First-principles data

Calculations on the (110) surface of Co2PtNi2 (I4/mmm) (3.6 Å film) with HSE03 (remark: doubtful: the cells may be in different spin or electronic states, so their differences needn't come from the stated change) yield an electron work function of 4.73 eV.
Calculations on Zn2AuPd8(001) surface (C2/m, #12) (11.8 Å slab) with mBEEF yield an electron work function of 4.68 eV.
With HSE06, we obtain for a (001)-cut slab of FeZr2Sc (approximately 8 Å thick, indexed in the ordered unit cell, with Mn on the outermost Fe sites) an electron work function of 3.49 eV.
With PBEsol, we obtain for a (11-20) film of TbB2 (about 8 Å thick) an electron work function of 2.88 eV.
With r2SCAN, we obtain for Ga2PtCa(010) surface (Cmcm, #63) (10.1 Å slab) an electron work function of 2.74 eV.
With r2SCAN+D4, we obtain for GaCu2La2(101) surface (P4/mbm, #127) (7.0 Å slab) an electron work function of 2.83 eV.
Calculations on Al2Rh6B(111) surface (Fm-3m, #225) (13.5 Å slab) with PBEsol yield an electron work function of 5.01 eV.
Calculations on Ga2Zn6Mg(010) surface (Immm, #71) (14.9 Å slab) with BLYP yield an electron work function of 3.55 eV.